Calculated properties

## alpha-alumina, interstitial C atom, charge 0, atom: Al with 5 O at 1.84 to 2.08 Å and 1 C at 1.91 Å, 1.9 Å from the defect
HSE06 ΔSCF on r2SCAN geometries results
remark: such values missed their lab check, which had only other elements
ΔBE(Al 2p) vs. defect-free bulk: -0.93 eV

## Al2O3/Al0.25Ga0.75N(0001), Al atom (bonded to 3 O at 1.78 to 1.88 Å and 1 N at 1.89 Å; 3.5 Å from the defect's centre; 0.9 Å into the amorphous Al2O3 from the interface at the N face (000-1) of Al0.25Ga0.75N) at an O vacancy (charge +2; 2.9 Å into the amorphous Al2O3 from the interface at the N face (000-1) of Al0.25Ga0.75N) in a stack
r2SCAN ΔSCF on HSE06 geometries results
remark: atoms' shifts narrowly missed their lab check; one small model of the interface; the glass has partly ordered; includes a wider rearrangement of the stack; atoms move off their sites; the frozen core made Al's shifts 12% off in test molecules
Al 2p binding energy shift with respect to the same atom without the defect: 1.55 eV

## IGZO (InGaZnO4) (space group #10), missing Zn atom neighboring a substitutional Al impurity at the Zn site, Ga and Zn ordered in rows, charge -1, atom: Al with 5 O at 1.81 to 1.97 Å, part of the defect
r2SCAN ΔSCF results
remark: such values missed their lab check, which had only other elements
Al 2p binding energy minus that of aluminum substituting for gallium in charge state 0: -0.20 eV
initial-state contribution to the Al 2p core-level shift relative to substitutional Al on the Ga site in charge state 0: -0.22 eV
Al 2p XPS shift due to final-state effects (referenced to aluminum substituting for gallium in the 0 charge state): 0.02 eV

## Al2O3-on-SiO2 dielectric stack on the (001) surface of silicon, Al atom (bonded to 4 O at 1.74 to 1.79 Å; 4.3 Å into the amorphous Al2O3 from the SiO2/Al2O3 interface nearest the channel's upper face) in a stack
HSE06 ΔSCF results
remark: atoms' shifts narrowly missed their lab check; one small model of the interface; the frozen core made Al's shifts 12% off in test molecules
Al 2p CLS vs. mean BE inside a-Al2O3: -0.09 eV